Calculated properties

When Pd7Cu2 (space group C2/m) is calculated with r2SCAN meta-GGA, the E$_{form}$ is 0.0 eV per atom. When Ca$_{6}$Te$_{8}$Y (space group #225) is calculated with r²SCAN+rVV10, the elastic stiffness constant C$_{11}$ is 81.7 GPa, the elastic stiffness constant C$_{12}$ is 13.1 GPa and the elastic stiffness constant C$_{44}$ is 10.2 GPa.